Task: estimate the HSE result for Cl on C's site next to Sc on Si's site in 4H-SiC (P63mc) (4H polytype, charge +1, spin 1/2, on the quasi-cubic site of C and the quasi-cubic site of Si, about Cs symmetry, nucleus: Si with 3 C at 1.83 to 1.84 Å, 1 Cl at 2.53 Å and 2 Si at 2.60 to 2.61 Å, with the most spin) (remark: the isotropic part lacks core polarization).
Answer: ²⁹Si A-tensor principal component of least magnitude -79.9 MHz, ²⁹Si hyperfine parameter A_2 (principal values ordered by magnitude) -80.2 MHz and ²⁹Si principal hyperfine coupling constant of largest magnitude -238 MHz